With Boltzmann equation in PET-MAD, on a structure that the potential relaxed and DFT didn't, with Bi's mass set to 74.9, we obtain for cubic AcBi (Fm-3m) (temperature: 300, mass of: Bi, mass: 74.9) (remark: without scattering by electrons; metallic, and in good metals electrons carry most of the heat; the lattice part leaves out scattering by electrons, so may be too high) a phonon thermal conductivity in the c direction at 300 K from the Boltzmann transport equation using a machine-learned interatomic potential, with one element's mass altered of 5.13 W/(m K).